Calculated properties

BLYP run on antifluorite Li2S [Fm-3m], (110) surface, 10.1 Å film finished: ionization potential = 5.2 eV
PBEsol run on aluminum nitride, (101̄0)-oriented surface, film thickness 5.4 Å finished: E_surf = 2.2 J/m²
WC run on PtCo₂Ti₃GeSi₂ [Amm2] finished: electronic density of states near the Fermi level (within about 0.4 eV) = 0.753 states/eV per atom
HSE06@PBE run on WSSe [R3m], two-dimensional (2D) nanosheet, layer count 2 (remark: doubtful) finished: CBM depth below vacuum = 3.0 eV